| compound | space group | theory | result |
|---|---|---|---|
| Sc2PtAg | P4/mmm | r2SCAN | electric field gradient (EFG) Vzz at platinum nuclei -4.75 ×10²¹ V/m²; EFG asymmetry parameter η at the Pt site 0.00 |
| Cu4HgF12 | Immm | r2SCAN | electric field gradient (EFG) Vzz at mercury nuclei 15.1 ×10²¹ V/m²; EFG asymmetry parameter η at the Hg site 0.19 |
| Y3RuSe | P21/m | r2SCAN+rVV10 | electric field gradient (EFG) Vzz at ruthenium nuclei -6.66 ×10²¹ V/m²; EFG asymmetry parameter η at the Ru site 0.25; absolute value of eQV_zz/h at the ruthenium nucleus 74.1 MHz; highest Ru NQR frequency 22.0 MHz; electric field gradient (EFG) Vzz at selenium nuclei 3.57 ×10²¹ V/m²; EFG asymmetry parameter η at the Se site 0.47 |
| CrRhPt | C2/m | r2SCAN | electric field gradient (EFG) Vzz at platinum nuclei 8.20 ×10²¹ V/m²; EFG asymmetry parameter η at the Pt site 0.20 |
| Y3IrCu2Al3 | P-62m | r2SCAN | electric field gradient (EFG) Vzz at iridium nuclei -16.4 ×10²¹ V/m²; EFG asymmetry parameter η at the Ir site 0.00; absolute value of eQV_zz/h at the iridium nucleus 323 MHz; highest Ir NQR frequency 162 MHz |
| Rb3Hg2Cl5F2 | I4/mmm | r2SCAN+rVV10 | electric field gradient (EFG) Vzz at mercury nuclei -11.8 ×10²¹ V/m²; EFG asymmetry parameter η at the Hg site 0.00; absolute value of eQV_zz/h at the mercury nucleus 111 MHz; highest Hg NQR frequency 55.3 MHz |
| Ir2ZnSi | Cmcm | r2SCAN | electric field gradient (EFG) Vzz at iridium nuclei 7.03 ×10²¹ V/m²; EFG asymmetry parameter η at the Ir site 0.28; absolute value of eQV_zz/h at the iridium nucleus 139 MHz; highest Ir NQR frequency 70.2 MHz |
| Rb2Hg2CdSe4 | C2/m | r2SCAN+rVV10 | electric field gradient (EFG) Vzz at mercury nuclei 22.6 ×10²¹ V/m²; EFG asymmetry parameter η at the Hg site 0.54 |
| HgCd2Te2Se | Cmc21 | r2SCAN+rVV10 | electric field gradient (EFG) Vzz at mercury nuclei 4.14 ×10²¹ V/m²; EFG asymmetry parameter η at the Hg site 0.38; absolute value of eQV_zz/h at the mercury nucleus 38.7 MHz; highest Hg NQR frequency 19.8 MHz |
| Fe2Pd2Au | C2/m | r2SCAN | electric field gradient (EFG) Vzz at gold nuclei 11.9 ×10²¹ V/m²; EFG asymmetry parameter η at the Au site 0.25; absolute value of eQV_zz/h at the gold nucleus 157 MHz; highest Au NQR frequency 79.3 MHz |
| SrNiPt | P63/mmc | r2SCAN | electric field gradient (EFG) Vzz at platinum nuclei 5.08 ×10²¹ V/m²; EFG asymmetry parameter η at the Pt site 0.00 |
| Y2PdPt | Pmn21 | r2SCAN | electric field gradient (EFG) Vzz at platinum nuclei -16.7 ×10²¹ V/m²; EFG asymmetry parameter η at the Pt site 0.84 |
| YIr4Ge6 | I-42m | r2SCAN | electric field gradient (EFG) Vzz at iridium nuclei -8.46 ×10²¹ V/m²; EFG asymmetry parameter η at the Ir site 1; absolute value of eQV_zz/h at the iridium nucleus 167 MHz; highest Ir NQR frequency 96.3 MHz |
| TaNbIrPt | Pmmm | r2SCAN | electric field gradient (EFG) Vzz at iridium nuclei -7.22 ×10²¹ V/m²; EFG asymmetry parameter η at the Ir site 0.01; absolute value of eQV_zz/h at the iridium nucleus 142 MHz; highest Ir NQR frequency 71.2 MHz |
| La2AuZn4Si3 | P-4m2 | r2SCAN | electric field gradient (EFG) Vzz at gold nuclei -22.9 ×10²¹ V/m²; EFG asymmetry parameter η at the Au site 0.00 |
| Ca2PtZn4Ga3 | P-4m2 | r2SCAN | electric field gradient (EFG) Vzz at platinum nuclei 5.91 ×10²¹ V/m²; EFG asymmetry parameter η at the Pt site 0.00 |